| formula | space group | functional | remark | result |
|---|---|---|---|---|
| K2NaBr3 | No. 71 | vdW-DF | - | formation energy -2.19 eV/atom |
| BaZnOTe | No. 186 | r²SCAN | - | electron effective mass 0.21 m_e |
| Ga5AlP4Bi2 | Pmm2 | r²SCAN | doubtful: the gap is so narrow that the bands may be crossed or inverted | computed smallest direct gap 0.080 eV |
| In3Al3PN5 | No. 156 | MS-PBEl | - | volume 14.4 Å³/atom |